DFT results

## Co5GaBC (Imm2)
MACE-MPA-0 (machine-learned potential) results
isotropic aggregate VS: 3.177 km/s
elastic Debye temperature θD: 498.3 K

## Zr4Pd3PtIn8 (I4/mmm)
PET-OMat-S (machine-learned potential) results
isotropic aggregate VS: 1.991 km/s
elastic Debye temperature θD: 244.9 K

## Ba2Pt2Al3 (C2/m)
PBEsol results
isotropic aggregate VS: 2.039 km/s
elastic Debye temperature θD: 237.4 K

## Ti2NbCo4Ag (P2/m)
PET-OMat-S (machine-learned potential) results
isotropic aggregate VS: 2.473 km/s
elastic Debye temperature θD: 347.8 K